Computed values

r2SCAN on HSE06 geometries run on wurtzite aluminum nitride, chromium-on-aluminum substitution, q = +2, S = 1/2, approximate Cs symmetry finished: summed spin population Σρ(Al) = 0.04 electrons, summed spin population Σρ(Cr) = 1.04 electrons, summed spin population Σρ(N) = -0.09 electrons
r2SCAN on HSE06 geometries run on corundum (aluminum oxide), complex formed by a silicon-on-aluminum substitution and a zinc-on-aluminum substitution, q = -1, S = 1/2, approximately C1 symmetry (remark: this charge is never the stable one) finished: summed spin population Σρ(Al) = 0.04 electrons, summed spin population Σρ(O) = 0.45 electrons, summed spin population Σρ(Si) = 0.51 electrons, summed spin population Σρ(Zn) = 0.00 electrons